Simulation summary

At the r2SCAN level, MgPa2O6 (Pnnm, No. 58) shows an electric field gradient Vzz at Mg of -1.08 ×10²¹ V/m², an asymmetry parameter η of the Mg EFG tensor of 0.59, a magnitude of CQ(Mg) of 5.20 MHz, a position of the highest-frequency peak in the magnesium NQR spectrum of 1.47 MHz, an electric field gradient Vzz at Pa of -23.4 ×10²¹ V/m² and an asymmetry parameter η of the Pa EFG tensor of 0.11.
According to r²SCAN+rVV10, C7H12Li2O11S (P-1) has a Pugh's ratio B/G of 1.98, a compressional wave velocity of 5.08 km s⁻¹, a transverse wave speed cT of 2.79 km s⁻¹, a Debye sound velocity vD of 3.11 km s⁻¹, a Debye temp. of 450 K and a theoretical minimum κL of 1.4 W/(m·K).
According to r2SCAN, PmTb4N5 (I4/m, No. 87) has an energy separation ΔE to the next valence band of 0.00 eV.
According to r2SCAN, Zr3Ni6Si5 (Pmmn, No. 59) has a first-neighbor distance r(Ni–Si) of 2.29 angstrom and a first-neighbor distance r(Zr–Si) of 2.76 angstrom.